DFT results

Formula & Space group & System & Method & Remark & Hole effective mass mh* harmonically averaged over directions [m_0] \\
\hline
HfZr2SnO8 & Amm2 & shear strain of +4.5% between the [001] and [100] directions & PBEsol & doubtful & 1.880 \\